{"formula": "TiRh5", "sg": "Cmmm", "case": "+1% uniaxial strain along [001]", "xc": "DFT (r2SCAN)", "longest Ti bond length in the first coordination shell [Å]": 2.720, "mean strain normal to the load axis [%]": -0.324}
{"formula": "Ti3Co", "sg": "Immm", "xc": "DFT (r2SCAN)", "longest Ti bond length in the first coordination shell [Å]": 3.251}
{"formula": "TiPtSSe3", "sg": "Pm", "case": "+0.75% biaxial strain in the (100) plane", "xc": "r²SCAN+D3(BJ)", "longest Ti bond length in the first coordination shell [Å]": 2.674, "strain along the (100) plane normal [%]": -0.757}
{"formula": "Ti5VNiPd", "sg": "Pmm2", "case": "+4.5% biaxial strain in the (100) plane", "xc": "DFT (r2SCAN)", "longest Ti bond length in the first coordination shell [Å]": 3.168, "strain along the (100) plane normal [%]": -3.751}
{"formula": "TiNbSe4", "sg": "P2/m", "case": "+2% biaxial strain in the (001) plane", "xc": "r²SCAN+D3(BJ)", "longest Ti bond length in the first coordination shell [Å]": 2.580, "strain along the (001) plane normal [%]": -1.054}
{"formula": "TiNb5", "sg": "Cmmm", "case": "at 2.5 GPa", "xc": "DFT (r2SCAN)", "longest Ti bond length in the first coordination shell [Å]": 2.869, "volumetric change [%]": -1.493}
{"formula": "TiTa3Si2", "sg": "Fmm2", "xc": "DFT (r2SCAN)", "longest Ti bond length in the first coordination shell [Å]": 3.295}
{"formula": "C54 TiSi2", "sg": "Fddd", "case": "+2.4% uniaxial strain along [001]", "xc": "DFT (r2SCAN)", "longest Ti bond length in the first coordination shell [Å]": 2.781, "mean strain normal to the load axis [%]": -0.313}